* ordered ZnTe0.5Se0.5 (space group R3m): strained cells' levels (r²SCAN, without spin-orbit coupling) electron DP constant 4.9 eV
* Y3AlS6 (space group Cmc21): strained cells' levels (r²SCAN, without spin-orbit coupling) electron DP constant 2.8 eV
* GaCu2BS4 (space group I-4): strained cells' levels (r²SCAN, without spin-orbit coupling) electron DP constant 4.8 eV
* GaAgSeS (space group Cc): strained cells' levels (r²SCAN, without spin-orbit coupling) electron DP constant 5.6 eV
* HgIn2S4 (space group Fd-3m): strained cells' levels (r²SCAN, without spin-orbit coupling) electron DP constant 6.6 eV
* sulvanite-type NbCu3Se4: strained cells' levels (r²SCAN, without spin-orbit coupling) electron DP constant 2.3 eV
* monoclinic Cu2GeS3 (space group Cc): strained cells' levels (r²SCAN, without spin-orbit coupling) electron DP constant 6.3 eV
* ordered CdTe0.75Se0.25 (space group P-43m): strained cells' levels (r²SCAN, without spin-orbit coupling) electron DP constant 4.5 eV
* BiGeTe3 (space group P-31m): strained cells' levels (r²SCAN, without spin-orbit coupling) electron DP constant 3.9 eV
* Cu2MgSiS4 (space group Pmn21): strained cells' levels (r²SCAN, without spin-orbit coupling) electron DP constant 5.1 eV
* Be2MgTe3 (space group Cmc21), temperature: 900, bands: hse06, carriers: electrons, doping: 19: strained cells' levels (r²SCAN, without spin-orbit coupling) electron DP constant 3.1 eV
* ordered Mg0.2Zn0.8Se (space group I-4), temperature: 600, bands: hse06, carriers: electrons, doping: 19: strained cells' levels (r²SCAN, without spin-orbit coupling) electron DP constant 5.6 eV
* WAlO4 (space group C2/m): strained cells' levels (r²SCAN, without spin-orbit coupling) electron DP constant 2.5 eV
* hexagonal Li2O2 (space group P63/mmc): strained cells' levels (r²SCAN, without spin-orbit coupling) electron DP constant 4.1 eV
* Zn2AsI (space group I-42d): strained cells' levels (r²SCAN, without spin-orbit coupling) electron DP constant 5.5 eV
* chalcopyrite GaAgTe2: strained cells' levels (r²SCAN, without spin-orbit coupling) electron DP constant 6.5 eV